Zn2InAsTe2 (space group Imm2); r2SCAN+rVV10; magnetic moment 0.00 μ_B/atom
Ge1 Sn1 Sr1 (space group Pnma, no. 62); r2SCAN+rVV10; volume 29.9 Å3/atom